First-principles data

At the DFT-r2SCAN level, the 197Au Mössbauer spectrum of La2AgAuGe2 [P3m1] shows a quadrupolar splitting for Au of 4.48 mm/s, a principal EFG component V_zz at the Au site of 42.2 ×10²¹ V/m² and an EFG asymmetry parameter η at the Au site of 0.00.

According to r²SCAN + SOC, La2CoNi2 [Immm] has a magnetic anisotropy constant K of 0.13 MJ/m³ and an anisotropy energy E_ani of 0.077 meV per magnetic atom.

At the DFT-r2SCAN level, the Mössbauer hyperfine parameters of 197Au in Al₄Au₄Sr₃ [I4̄3m] shows a quadrupolar splitting for Au of -2.26 mm/s, a principal EFG component V_zz at the Au site of -21.3 ×10²¹ V/m² and an EFG asymmetry parameter η at the Au site of 0.00.

At the DFT-r2SCAN level, Zn₈AuCa₃ [R3m] shows a principal EFG component V_zz at the Au site of 0.62 ×10²¹ V/m², an EFG asymmetry parameter η at the Au site of 0.00, an unsigned quadrupole coupling constant (QCC) of Au of 8.17 MHz and a highest nuclear quadrupole resonance frequency of gold of 4.09 MHz.

At the DFT-r2SCAN level, GaHgMg₂Li₄ [P4̄m2] shows a principal EFG component V_zz at the Hg site of -4.72 ×10²¹ V/m² and an EFG asymmetry parameter η at the Hg site of 0.00.

At the DFT-r2SCAN level, ZnIrSc [Cmcm] shows a principal EFG component V_zz at the Ir site of 17.6 ×10²¹ V/m² and an EFG asymmetry parameter η at the Ir site of 0.66.

According to r²SCAN+rVV10, TcAgO₄F [P1̄] has a theoretical smallest direct gap of 0.61 eV.

At the r²SCAN+rVV10 level, the tetragonal TaP(001)/tetragonal CdZnTe₂(100) [zincblende (110)] interface (remark: this method failed a lab check: work of separation) shows an interfacial work of separation of 0.70 J m⁻².

According to DFT-r2SCAN, ZnAu2(SO4)4 [Fdd2] has a principal EFG component V_zz at the Au site of -5.83 ×10²¹ V/m² and an EFG asymmetry parameter η at the Au site of 0.85.

According to DFT-r2SCAN, Au₄PdMg₃ [P4/mmm] has a principal EFG component V_zz at the Au site of -9.69 ×10²¹ V/m² and an EFG asymmetry parameter η at the Au site of 0.01.

According to r²SCAN+rVV10, the hexagonal CuS(0001)/trigonal HfS₂(0001) interface (remark: this method failed a lab check: work of separation) has an interfacial work of separation of 0.66 J m⁻².

Measurements on Sc2Cu2Sr3O5S2 (I4/mmm) find an optical gap of 3.1 eV (polycrystal, direct, bulk sample). According to G0W0@r²SCAN, Sc₂Cu₂Sr₃O₅S₂ [I4/mmm] (on the r2SCAN structure) has a theoretical smallest direct gap of 3.33 eV.

At the r²SCAN+rVV10 level, Ba8PdGa2 [C2/m] shows an unsigned quadrupole coupling constant (QCC) of Ga of 10.7 MHz and a highest nuclear quadrupole resonance frequency of gallium of 5.52 MHz.

At the DFT-r2SCAN level, NiSrN [P4/mmm] shows an unsigned quadrupole coupling constant (QCC) of Ni of 9.87 MHz, a highest nuclear quadrupole resonance frequency of nickel of 4.94 MHz, a principal EFG component V_zz at the N site of -2.47 ×10²¹ V/m², an EFG asymmetry parameter η at the N site of 0.00, an unsigned quadrupole coupling constant (QCC) of N of 1.22 MHz and a highest nuclear quadrupole resonance frequency of nitrogen of 0.914 MHz.

According to DFT-HSE06, a Hf monovacancy in Bi₄Ni₄Hf₃ [I4̄2m] (site 4d at 0 0.5 0.25) has a (3−/4−) defect level above the top of the valence band of 0.53 eV and a (3−/4−) defect level below the bottom of the conduction band of 0.02 eV.

According to HSE06 + SOC, SnMgCu₂Se₄ [P4̄2m] has a S_a (undoped, 300 K) of -396 μV K⁻¹, a S_a (undoped, 600 K) of -206 μV K⁻¹, a S_a (undoped, 900 K) of -141 μV K⁻¹, a Seebeck tensor component S_cc at 300 K without doping of -373 μV K⁻¹, a Seebeck tensor component S_cc at 600 K without doping of -203 μV K⁻¹ and a Seebeck tensor component S_cc at 900 K without doping of -152 μV K⁻¹.

At the DFT-r2SCAN level, AuMg₂LaGe [I4mm] shows a principal EFG component V_zz at the Au site of -16.8 ×10²¹ V/m², an EFG asymmetry parameter η at the Au site of 0.00, an unsigned quadrupole coupling constant (QCC) of Au of 223 MHz and a highest nuclear quadrupole resonance frequency of gold of 111 MHz.

According to DFT-r2SCAN, Ti3CoAu [Cmcm] has a principal EFG component V_zz at the Co site of -0.84 ×10²¹ V/m², an unsigned quadrupole coupling constant (QCC) of Co of 8.51 MHz, a highest nuclear quadrupole resonance frequency of cobalt of 1.81 MHz, a principal EFG component V_zz at the Au site of -14.4 ×10²¹ V/m² and an EFG asymmetry parameter η at the Au site of 0.26.

At the r²SCAN+rVV10 level, InAuS₂ [P2₁] shows a principal EFG component V_zz at the Au site of -45.0 ×10²¹ V/m², an EFG asymmetry parameter η at the Au site of 0.37, an unsigned quadrupole coupling constant (QCC) of Au of 595 MHz and a highest nuclear quadrupole resonance frequency of gold of 304 MHz.

At the DFT-HSE06 level, AlCu₂Br₆ [Ibam] shows a theoretical E_gap of 0.52 eV.

According to DFT-r2SCAN, RuMn₅Nb₆ [Immm] has an E above hull of 87 meV per atom.

At the DFT-HSE06 level, P on Se's site in CsSnSe3 [P-1] (site 2i at 0.19 0.62 0.61) shows a (0/−) defect level above the top of the valence band of 1.44 eV and a (0/−) defect level below the bottom of the conduction band of 0.45 eV.

At the DFT-r2SCAN level, Cr₄NiZnS₈ [F4̄3m] shows a Curie temp. of 191 K, a T_MF of 270 K, a Weiss constant θ of -43 K, a spin wave stiffness D of 119 meV Å² and an exchange stiffness A of 1.9 pJ/m.

At the r²SCAN with HSE06 band edges level, O at the N position in SnMgN₂ [I4̄2d] (in equilibrium with the phases into which the crystal would decompose) shows an energy of formation for net charge +1 with the electron chemical potential at the VBM of -0.40 eV.